{"formula": "Cs4In2SeCl9", "sg": "Cm", "case": "far pair", "xc": "SCAN0", "theoretical energy gap between occupied and unoccupied states [eV]": 2.639, "cell spin magnetic moment [μ_B]": 2, "maximum local spin moment [μ_B]": 0.557}
{"formula": "PuRuB4 (plutonium ruthenium boride)", "sg": "#65", "xc": "DFT-PBEsol", "remark": "not the ground state", "cell volume per atom [Å³/atom]": 9.9}
{"formula": "MnAl4", "case": "(110) film, about 9 Å thick ({210} on the underlying cubic axes)", "xc": "optPBE-vdW", "magnetic moment per atom [μB/atom]": 0.40}
{"formula": "NiSnSb (nickel tin antimonide)", "sg": "#166", "case": "(0001)-oriented surface, t_film = 14.1 Å", "xc": "DFT (LDA)", "electronic DOS in a window of about ±0.2 eV centered on the Fermi energy [states/eV per atom]": 0.556}
{"formula": "LaNiGe2 (lanthanum nickel germanide)", "sg": "#62", "xc": "DFT-HSE06", "remark": "doubtful: it includes the strain energy of another functional's geometry", "formation energy from the elements [eV per atom]": -0.81}
{"formula": "intermetallic Ta3Nb8", "sg": "#12", "case": "Hf_Ta center (site 1 of 2), 11.1% Hf-doped", "xc": "WC", "electronic DOS in a window of about ±0.4 eV centered on the Fermi energy [states/eV per atom]": 1.404}
{"formula": "intermetallic Pt5Pd3", "sg": "#166", "case": "neutral V_Pd center, 32-atom cell, Pd-rich growth conditions", "xc": "DFT-PBEsol", "formation energy [eV]": 1.07}
{"formula": "intermetallic Ti2CuAl4 (11-20) surface", "sg": "#160", "case": "t_film = 5.6 Å", "xc": "DFT-r2SCAN", "average nearest-neighbor distance [Å]": 2.634, "geometric slab thickness excluding atomic radii [Å]": 4.188, "shortest interatomic contact [Å]": 2.475}
{"formula": "Mg2Cd2HgSeTe4", "sg": "C2", "xc": "DFT-PBEsol", "aggregate compressional wave velocity VP [km s⁻¹]": 3.296, "vt (polycrystal) [km s⁻¹]": 1.572, "elastic Debye temperature θD [K]": 164.9}
{"formula": "CdHg2Zn3S6", "sg": "P3m1", "case": "B substituting for Zn (site 2 of 3), 1 in 9", "xc": "DFT-r2SCAN", "remark": "doubtful", "substitutional energy [eV]": 3.49}
{"formula": "intermetallic Sc3RhCo2 (110) surface", "sg": "#123", "case": "t_film = 8.8 Å", "xc": "vdW-DF", "remark": "doubtful", "work function φ [eV]": 3.50}
{"formula": "δ-Cr", "case": "Ti_Cr center (14-fold site), 1-in-32 replacement", "xc": "r2SCAN+rVV10", "substitutional energy [eV]": 0.28}
{"formula": "Sn2Ge3SiN8", "sg": "#44", "xc": "HSE12s", "theoretical maximum bandgap in the neighbourhood of the Fermi energy [eV]": 2.450, "theoretical energy gap between occupied and unoccupied states [eV]": 2.450}
{"formula": "PtPd5As (platinum palladium arsenide)", "sg": "#123", "xc": "DFT-r2SCAN", "lattice parameter along the a axis [Å]": 3.953, "cell parameter along the c axis [Å]": 7.008}
{"formula": "intermetallic PuIn3", "sg": "#221", "case": "neutral In_Pu center, 32 atoms/cell", "xc": "DFT-PBEsol", "average outward breathing displacement of the defect's nearest neighbours [Å]": -0.002, "largest displacement magnitude among host-lattice atoms [Å]": 0.002}
{"formula": "SnTi2Se6", "sg": "P-31m", "xc": "r2SCAN+D3(BJ)", "bulk elastic modulus [GPa]": 37}